Crystal	Space group	Case	Functional	Result
Ca2Co3Cd	R-3m	-	HSEsol	DOS within ~0.2 eV of E_F 0.307 states/eV per atom; spin polarization P close to the Fermi level 54.34 %; maximum local spin moment 1.953 μB
HfZr2Pt4Ge4	Immm	at 8 GPa	DFT-r2SCAN	cell volume per atom 16.5 Å³/atom